Crystal; Space group; Case; Theory; Remark; Result
RhIrCo4Si2; P-4m2; -; PET-OMat-S (machine-learned potential); -; V/N 11.9 A^3/atom
FeLiCs2Cl6; Fm-3m; -; DFT-PBEsol; "not the ground state; doubtful"; hole effective mass (harmonic mean over directions) 1.068 m_0
BiAsSe2Te; R-3m; -; optB86b-vdW; -; calculated E_g (direct) 0.644 eV
Pt5Cr; Cmmm; -; DFT-PBEsol; -; "electronic density of states near the Fermi level (within about 0.2 eV) 1.357 states/eV per atom; DOS spin polarization near E_F 39.69 %; maximum site-projected spin moment 2.436 Bohr magnetons; orbital moment m_orb of the most strongly magnetic element 0.171 Bohr magnetons"
Pb5GaMn6Zr; P-6m2; -; HISS; not the ground state; "electronic density of states near the Fermi level (within about 0.4 eV) 0.285 states/eV per atom; DOS spin polarization near E_F -8.07 %; maximum site-projected spin moment 4.072 Bohr magnetons"
AlAu3; I4/mmm; -; vdW-DF; -; V/N 18.3 A^3/atom
PtBa4; Pm-3m; (001) plane strained biaxially by +1.5%; DFT (r2SCAN); -; "electronic density of states near the Fermi level (within about 0.2 eV) 0.758 states/eV per atom; E(ε) − E(0) 2.514 meV atom⁻¹; average of the two in-plane principal stresses (tension taken as positive) 0.501 GPa"
SnHgSeTe; P3m1; -; N12; -; electronic density of states near the Fermi level (within about 0.2 eV) 0.253 states/eV per atom
HgBeSiSe4; I-4; -; PBEsol+D3(BJ); -; formation energy -0.42 eV per atom
Al5Ag6Ti; Cmmm; (001) plane strained biaxially by +1%; EAM (force field); -; V/N 17.0 A^3/atom
Ni9ScMg2; R-3m; -; PET-OMat-S (machine-learned potential); -; V/N 12.9 A^3/atom
BaEuAg2Cu2Ge4; C222; -; DFT-PBEsol; -; net magnetization 0.68 μB per atom